First-principles data

LiRhS2 [Fd-3m] was studied in r2SCANh (remark: the crystal is unstable), where its ΔE_hydrolysis (to H2S) equals -0.12 eV per H₂O.